Computed values

Calculations on Zn2Sn2SbP3 (C2) with GGA-PBEsol yield a shear modulus (Hill average) of 35.36 GPa, a Young's modulus (Hill average) of 89.76 GPa, a highest zone-centre vibration of the computed cell of 330.9 cm⁻¹, an energy of mixing from ZnSnP2 and ZnSnSb2 in the I-42d structure of 28.39 meV/atom, a Poisson's ratio (Hill average) of 0.269 and a longitudinal speed of sound in a polycrystal of 4.732 km/s.
Calculations on Ca2Co3Au (R-3m) with PET-OMat-S (machine-learned potential) yield a shear modulus (Hill average) of 38.63 GPa, a Young's modulus (Hill average) of 100.4 GPa, an elastic constant C11 of 143.0 GPa, an elastic constant C12 of 71.28 GPa, an elastic constant C13 of 49.44 GPa and an elastic constant C33 of 129.2 GPa.
With PET-MAD-S 1.6 (machine-learned potential), we obtain for potassium hexafluoroiodate(V) (R-3) a shear modulus (Hill average) of 11.40 GPa, a Young's modulus (Hill average) of 28.68 GPa, an elastic constant C11 of 42.24 GPa, an elastic constant C12 of 13.70 GPa, an elastic constant C13 of 5.87 GPa and an elastic constant C33 of 42.97 GPa.
Calculations on BaSrBeAs2 (Cmc21) with r²SCAN yield a shear modulus (Hill average) of 25.83 GPa, a Young's modulus (Hill average) of 64.00 GPa, a Poisson's ratio (Hill average) of 0.239, a longitudinal speed of sound in a polycrystal of 4.138 km/s, a transverse speed of sound in a polycrystal of 2.424 km/s and an elastic Debye temperature of 260.4 K.
Calculations on Ag3TiF7 (R3m) with PET-MAD-S 1.6 (machine-learned potential) yield a shear modulus (Hill average) of 18.24 GPa, a Young's modulus (Hill average) of 50.10 GPa, an elastic constant C11 of 88.39 GPa, an elastic constant C12 of 47.97 GPa, an elastic constant C13 of 55.24 GPa and an elastic constant C33 of 104.3 GPa.
With GGA-PBEsol, we obtain for Pb3ZnSTe3 (Amm2) a shear modulus (Hill average) of 16.84 GPa, a Young's modulus (Hill average) of 43.74 GPa, a Poisson's ratio (Hill average) of 0.298, a longitudinal speed of sound in a polycrystal of 2.815 km/s, a transverse speed of sound in a polycrystal of 1.509 km/s and an elastic Debye temperature of 159.8 K.
With GGA-PBEsol, we obtain for SrZn2O3 (Immm) a shear modulus (Hill average) of 57.91 GPa, a Young's modulus (Hill average) of 151.3 GPa, a Poisson's ratio (Hill average) of 0.307, a longitudinal speed of sound in a polycrystal of 5.878 km/s and a transverse speed of sound in a polycrystal of 3.105 km/s.
With PET-MAD-S 1.6 (machine-learned potential), we obtain for In4GaAs5 (I-4) a shear modulus (Hill average) of 27.87 GPa, a Young's modulus (Hill average) of 71.78 GPa, an elastic constant C11 of 87.35 GPa, an elastic constant C12 of 37.40 GPa, an elastic constant C13 of 44.62 GPa and an elastic constant C33 of 79.84 GPa.
With PET-OMAD-S (machine-learned potential), we obtain for TaMoW2 (Fm-3m) a shear modulus (Hill average) of 94.99 GPa, a Young's modulus (Hill average) of 254.0 GPa, an elastic constant C11 of 397.8 GPa, an elastic constant C12 of 190.8 GPa, an elastic constant C44 of 89.71 GPa and a Poisson's ratio (Hill average) of 0.337.
With PET-OMAD-S (machine-learned potential), we obtain for niobium digermanide (I4/mmm) a shear modulus (Hill average) of 94.70 GPa, a Young's modulus (Hill average) of 231.3 GPa, an elastic constant C11 of 205.8 GPa, an elastic constant C12 of 122.3 GPa, an elastic constant C13 of 75.41 GPa and an elastic constant C33 of 288.1 GPa.
With SevenNet-l3i5 (machine-learned potential), we obtain for VPd3Au2 (Cmmm) (remark: not the ground state) a shear modulus (Hill average) of 41.08 GPa, a Young's modulus (Hill average) of 112.4 GPa, a Poisson's ratio (Hill average) of 0.368, a longitudinal speed of sound in a polycrystal of 3.868 km/s, a transverse speed of sound in a polycrystal of 1.766 km/s and an elastic Debye temperature of 234.9 K.
Calculations on W2Ni (I4/mcm) with EAM (force field) yield a shear modulus (Hill average) of 152.7 GPa, a Young's modulus (Hill average) of 390.3 GPa, an elastic constant C11 of 498.0 GPa, an elastic constant C12 of 228.7 GPa, an elastic constant C13 of 193.3 GPa and an elastic constant C33 of 428.5 GPa.
Calculations on HfTiCu (P4/mmm) with GGA-PBEsol yield a shear modulus (Hill average) of 57.91 GPa, a Young's modulus (Hill average) of 151.6 GPa, an elastic constant C11 of 210.5 GPa, an elastic constant C12 of 79.05 GPa, an elastic constant C13 of 110.6 GPa and an elastic constant C33 of 170.7 GPa.
With PET-OMat-S (machine-learned potential), we obtain for NaSrSeCl (R3m) a shear modulus (Hill average) of 5.18 GPa, a Young's modulus (Hill average) of 14.34 GPa, an elastic constant C11 of 46.88 GPa, an elastic constant C12 of 16.37 GPa, an elastic constant C13 of 10.43 GPa and an elastic constant C33 of 26.01 GPa.
With PET-OMat-S (machine-learned potential), we obtain for Mg2NiCu (Fm-3m) a shear modulus (Hill average) of 33.84 GPa, a Young's modulus (Hill average) of 89.02 GPa, an elastic constant C11 of 97.70 GPa, an elastic constant C12 of 71.65 GPa, an elastic constant C44 of 62.73 GPa and a Poisson's ratio (Hill average) of 0.315.
Calculations on TiRu2PtAl2 (Cmmm) with GGA-PBEsol yield a shear modulus (Hill average) of 117.7 GPa, a Young's modulus (Hill average) of 300.4 GPa, a Poisson's ratio (Hill average) of 0.276, a longitudinal speed of sound in a polycrystal of 6.157 km/s, a transverse speed of sound in a polycrystal of 3.426 km/s and an elastic Debye temperature of 473.9 K.